DFT results

Crystal & Space group & Method & Result \\
\hline
Ca$_{2}$BiZnO$_{5}$ & #36 & r²SCAN & Zn quadrupolar coupling constant C$_{Q}$ (absolute value) 9.39 MHz; maximum zinc nuclear quadrupole resonance (NQR) frequency 2.65 MHz \\
NaVCl$_{4}$ & #15 & r2SCAN+U+rVV10 & V quadrupolar coupling constant C$_{Q}$ (absolute value) 10.2 MHz; maximum vanadium nuclear quadrupole resonance (NQR) frequency 2.19 MHz \\
BaLaCu$_{2}$O$_{5}$ & #123 & r²SCAN & La quadrupolar coupling constant C$_{Q}$ (absolute value) 58.8 MHz; maximum lanthanum nuclear quadrupole resonance (NQR) frequency 12.6 MHz; V$_{zz}$(Cu) -4.44 ×10²¹ V/m²; Cu-site field-gradient asymmetry parameter 0.00; Cu quadrupolar coupling constant C$_{Q}$ (absolute value) 23.6 MHz; maximum copper nuclear quadrupole resonance (NQR) frequency 11.8 MHz \\
CoNi$_{2}$Ga$_{4}$ & #139 & r²SCAN & Ni quadrupolar coupling constant C$_{Q}$ (absolute value) 3.01 MHz; maximum nickel nuclear quadrupole resonance (NQR) frequency 1.69 MHz; V$_{zz}$(Ga) 8.37 ×10²¹ V/m²; Ga-site field-gradient asymmetry parameter 0.26; Ga quadrupolar coupling constant C$_{Q}$ (absolute value) 34.6 MHz; maximum gallium nuclear quadrupole resonance (NQR) frequency 17.5 MHz \\
Ti2VAl & P4/mmm & r²SCAN & V quadrupolar coupling constant C$_{Q}$ (absolute value) 2.96 MHz; maximum vanadium nuclear quadrupole resonance (NQR) frequency 0.635 MHz; V$_{zz}$(Al) -1.08 ×10²¹ V/m²; Al-site field-gradient asymmetry parameter 0.00; Al quadrupolar coupling constant C$_{Q}$ (absolute value) 3.82 MHz; maximum aluminum nuclear quadrupole resonance (NQR) frequency 1.15 MHz \\
NiGeTe & #31 & r²SCAN & Ge quadrupolar coupling constant C$_{Q}$ (absolute value) 49.4 MHz; maximum germanium nuclear quadrupole resonance (NQR) frequency 7.99 MHz; V$_{zz}$(Te) 7.31 ×10²¹ V/m²; Te-site field-gradient asymmetry parameter 0.75 \\
Ba$_{2}$YCrO$_{6}$ & #225 & r2SCAN+U & O quadrupolar coupling constant C$_{Q}$ (absolute value) 1.97 MHz; maximum oxygen nuclear quadrupole resonance (NQR) frequency 0.544 MHz \\
La$_{2}$NiRh$_{3}$ & #166 & r²SCAN & Ni quadrupolar coupling constant C$_{Q}$ (absolute value) 9.16 MHz; maximum nickel nuclear quadrupole resonance (NQR) frequency 4.58 MHz; V$_{zz}$(Rh) -10.6 ×10²¹ V/m²; Rh-site field-gradient asymmetry parameter 0.40 \\